Computed values

## AgCuAu2Sn2 (Immm), -1% biaxial strain in the (010) plane
DFT-PBE results
lattice constant a: 3.987 Å
lattice constant b: 4.332 Å
lattice constant c: 13.71 Å
density: 11.26 g/cm³
mean distance to the nearest neighbour: 2.757 Å
shortest distance from Sn to its first shell of neighbours: 2.771 Å

## KNaFeF4 (No. 107), at 12 GPa
DFT-PBEsol results
lattice constant a: 3.884 Å
lattice constant c: 11.54 Å
density: 3.698 g/cm³
mean distance to the nearest neighbour: 2.030 Å
shortest distance from Na to its first shell of neighbours: 2.157 Å
longest distance from Na to its first shell of neighbours: 2.763 Å

## SiGe3O8 (Immm), at 4.5 GPa
DFT-PBEsol results
lattice constant a: 5.657 Å
lattice constant b: 6.122 Å
lattice constant c: 6.141 Å
density: 5.840 g/cm³
mean distance to the nearest neighbour: 1.822 Å
shortest distance from O to its first shell of neighbours: 1.782 Å

## Y6GaC2Pb (No. 123)
DFT (LDA) results
lattice constant a: 4.784 Å
lattice constant c: 9.565 Å
density: 6.329 g/cm³
mean distance to the nearest neighbour: 2.585 Å